Computed values

HSE06 on r2SCAN+rVV10 geometries run on γ-polytype InSe (R3m) where Cl occupies 6.25% of the Se sites, dopant density 1.1 × 10²¹ cm⁻³, bulk layered crystal, periodic array of neutral dopants, site beside 3 In (in its layer's upper half, along z), at the undoped r2SCAN+rVV10 lattice, no spin-orbit coupling (remark: not checked against measurements) finished: computed band gap of the undoped host = 1.119 eV
TASK on r2SCAN geometries run on SnO2 (P42/mnm) with Br on 1.04% of the O sites (5.7×10²⁰ cm⁻³), periodic array of neutral dopants, at the undoped r2SCAN lattice, site symmetry mm2, no spin-orbit coupling (remark: not checked against measurements) finished: computed band gap of the undoped host = 2.654 eV
LAK on r2SCAN geometries run on C-doped AlSb (F-43m, 6.25% of Al sites substituted, 1.1×10²¹ cm⁻³), periodic array of neutral dopants, at the undoped r2SCAN+rVV10 lattice, no spin-orbit coupling (remark: not checked against measurements) finished: computed band gap of the undoped host = 1.645 eV
LAK on r2SCAN geometries run on Hf_Ti-doped cubic SrTiO3 (Pm-3m) at 12.5% Ti-site occupancy (2.1×10^21 cm^-3), periodic array of neutral dopants, at the undoped r2SCAN lattice, no spin-orbit coupling (remark: not checked against measurements) finished: computed band gap of the undoped host = 2.488 eV
HSE06 on r2SCAN geometries run on tin-doped R3m InGaZnO4 with a dopant concentration of 3.1×10²¹ cm⁻³ (25% of the zinc sites), crystal with Ga and Zn in separate layers, periodic array of neutral dopants, at the undoped r2SCAN lattice, site symmetry m, no spin-orbit coupling (remark: not checked against measurements) finished: computed band gap of the undoped host = 2.996 eV
LAK on r2SCAN geometries run on InAs (F-43m) with Hg on 3.12% of the In sites (5.6×10²⁰ cm⁻³), periodic array of neutral dopants, at the undoped r2SCAN+rVV10 lattice, no spin-orbit coupling (remark: not checked against measurements) finished: computed band gap of the undoped host = 0.588 eV
r2SCAN run on Ta-substituted α-Ga2O3 (R-3c) ([Ta] = 1.3×10²¹ cm⁻³, 3.12% of Ga sites), periodic array of neutral dopants, at the undoped r2SCAN lattice, site symmetry 1, no spin-orbit coupling (remark: not checked against measurements) finished: computed band gap of the undoped host = 3.513 eV
r2SCAN run on heavily doped CdTe (F-43m) with 3.12% substitution of Te by Br ([Br] = 4.5×10²⁰ cm⁻³), periodic array of neutral dopants, at the undoped r2SCAN+rVV10 lattice, no spin-orbit coupling (remark: not checked against measurements) finished: computed band gap of the undoped host = 1.208 eV